Computed values

[DFT (LDA)] Cs2FBr (P4/mmm) (remark: doubtful): hole mass (harmonic mean over directions) = 2.066 m_e
[RPBE] SrCaTiO4 (I4mm): hole mass (harmonic mean over directions) = 1.512 m_e